DFT results

1. SrCaIr3Rh [R-3m], R-3m order with 25% unlike pairs: r2SCAN electronic DOS in a window of about ±0.4 eV centered on the Fermi energy 0.898 states/eV per atom, energy relative to the ordered R3m structure -8.322 meV/atom
2. Ti2SiMoC4 [C2/m, #12]: r2SCAN+D3(BJ) formation energy -0.3 eV/atom
3. MgLi2SiSe4 [I-42m, #121]: PBEsol optical absorption threshold at 10 per micron 3.217 eV, reflectivity R(λ = 589 nm) 19.85 %, refractive index at 589 nm 2.607, k (589 nm) 0.000, refractive index at 193 nm 2.457, k (193 nm) 1.877
4. BaSn3O4 [P-62c]: PBEsol (remark: without LO-TO splitting) maximum zone-center phonon frequency (no LO-TO splitting) 608 cm⁻¹
5. InTa3Bi5 [P6/mmm]: CHGNet 0.3.0 (machine-learned potential) mean atomic volume 29 Å^3/atom
6. C14H10Cl4FeO2S7 [P-1, #2], at a pressure of 4 GPa: r2SCAN+rVV10 (remark: doubtful: the cell isn't fully relaxed) magnetic moment 0.1 Bohr magnetons per atom
7. MgCu2WN4 [I-42m, #121], -1.5% [100] uniaxial strain: v2-sregTM electronic DOS in a window of about ±0.2 eV centered on the Fermi energy 0.644 states/eV per atom
8. In2Al3P5 [R3m]: SevenNet-l3i5+D3(BJ) (machine-learned potential) mean atomic volume 22 Å^3/atom